Computed values

1. interstitial H near the interface of SiO2 on relaxed Si0.25Ge0.75(001), 8.7 Å from interface 1 on the Si0.25Ge0.75 side, q = +1: bonded to 1 Ge and 1 Si, q = -1: bonded to 1 Si: HSE (remark: one site in one model; its depth differs with its charge; this method missed its lab check) ε(+1/-1) − E_VBM, Si0.25Ge0.75 0.42 eV, depth of the (+1/-1) level below the Si0.25Ge0.75 conduction band minimum 0.41 eV, (+1/-1) charge transition level above the a-SiO2 VBM 4.79 eV, separation between the amorphous SiO2 conduction-band edge and the +1/-1 trap level, EC − Et 2.68 eV